[PBE] Cd₂Zn₃S₅ (space group #160), under biaxial strain of +3.6% in the (0001) plane, other dimensions fixed: harmonic average of the effective mass of holes over crystal directions = 0.351 m0, energy relative to the unstrained structure = 23.18 meV per atom, ⟨σ∥⟩ (tension positive) = 4.208 GPa
[PBE] K₂NaAlF₆ (dipotassium sodium aluminum hexafluoride) (space group #225) (remark: doubtful): harmonic average of the effective mass of holes over crystal directions = 3.973 m0